DFT results

monoclinic Ti$_{5}$HfC$_{3}$ (space group C2/m), scandium-for-hafnium substitution, 1 in 4; r²SCAN; length of lattice vector a: 9.708 Å; b lattice parameter: 7.069 Å; lattice constant c: 7.973 Å; avg. dopant–NN distance (3 neighbors): 2.210 Å; atomic volume change ΔΩ/Ω$_{0}$: 0.038 %
tetragonal SnGa$_{8}$ (space group I4/mmm); r²SCAN; length of lattice vector a: 8.681 Å; lattice constant c: 4.562 Å; ρ: 6.535 g/cc; mean nearest-neighbor separation: 2.815 Å; shortest interatomic distance: 2.748 Å